transition-state theory on optB88-vdW//r²SCAN+rVV10 run on dried a-SiO2 with strained, exposed Si sites and 1.4 free OH/nm², HfCl4 adsorbed on a full inhibitor layer of (dimethylamino)trimethylsilane (bound by SiMe3(NMe2) → SiC3H9* + C2H6N*; 0.7 per nm²), 1.45 nm² supercell (remark: not checked against measurements; one patch of a glass that a learned potential made; the slab has a lower form; with estimated vibrations) finished: Arrhenius activation energy E_a,des for desorption of the intact molecule, T = 250 °C = 0.98 eV, decadic logarithm of the molecular desorption rate constant in s⁻¹ at 150 °C = 6.4, decadic logarithm of the molecular desorption rate constant in s⁻¹ at 250 °C = 8.7, decadic logarithm of the molecular desorption rate constant in s⁻¹ at 350 °C = 10.2
transition-state theory on r²SCAN+rVV10 run on β-Si3N4(0001) terminated with 6.0 Cl/nm² and 6.0 NH/nm², bis(ethylcyclopentadienyl)ruthenium adsorbed, 1.50 nm² supercell (remark: not checked against measurements) finished: Arrhenius activation energy E_a,des for desorption of the intact molecule, T = 250 °C = 0.45 eV, log10(A_des / s⁻¹) for molecular desorption at 250 °C = 17.1, decadic logarithm of the molecular desorption rate constant in s⁻¹ at 150 °C = 11.7, decadic logarithm of the molecular desorption rate constant in s⁻¹ at 250 °C = 12.7